SrSiTeO6(2-1-12) surface [P312] by DFT-r2SCAN → E_surf 1.0 J m⁻²
MnFe3Ga [P21/m], (21-1) surface by DFT-r2SCAN → E_surf 1.9 J m⁻²